DFT results

Q: What does DFT (r2SCAN) give for a neutral Ge antisite on the Mn site (Ge_Mn) in CaCoGe₂Mn in #119 (25-site supercell) (remark: doubtful: the run may have ended in a false, metastable or unconverged electronic or spin state)?
A: The density of states within about 0.4 eV of the Fermi level is 0.554 states/eV per atom, the spin polarisation near the Fermi level is -20.27 % and the net spin moment of the cell is 20.19 μB.